Formula; Space group; Method; Cell volume per atom [Å³/atom]
Cd₂Be₂SSe₃; P3m1, No. 156; GGA-PBEsol; 21.4